Pt7Al in Fm-3m / PBEsol / density of states within about 0.2 eV of the Fermi level 1.165 states/eV per atom